First-principles data

Task: estimate the LDA on PBEsol geometries result for Ru randomly substituted for Al in RuAl [Pm-3m] (6% Al-site defects, equivalent to 2.8 in every 100 lattice sites, spins initialized ferromagnetically).
Answer: magnetic moment magnitude averaged over atoms 0.03 μB and maximum magnitude of the on-site magnetic moment 1.14 μB

Q: What does GGA-PBEsol give for randomly placed Si atoms on Cr sites in Cr3Si [Pm-3n] (6.2 per 100 lattice sites, or 8% of the Cr sites, begun with parallel moments)?
A: The magnetic moment magnitude averaged over atoms is 0.00 μB and the maximum magnitude of the on-site magnetic moment is 0.02 μB.